First-principles data

Compound; Space group; Case; Method; Semilocal ionisation energy [eV]; Semilocal electron affinity [eV]
Ag2CdO4 (001) surface; I41/a; against: water; DFT (r2SCAN); 6.39; 5.28
Na3TlBr4 (100) surface; Pm-3m; -; r²SCAN+rVV10; 4.04; 1.93
delafossite CuCoO2 (11-20) surface; R-3m; against: water; DFT (r2SCAN); 5.06; 4.01
HgAs2O6 (10-12) surface; P-31m; against: water; DFT (r2SCAN); 7.72; 6.11
CaSnN2; Pna21; (100) surface, against: water; DFT (r2SCAN); 4.52; 2.72
LiCaN (011) surface; Pnma; against: water; DFT (r2SCAN); 2.62; 0.71
La4Ti3O9S3 (001) surface; P4/nmm; against: water; DFT (r2SCAN); 6.17; 4.89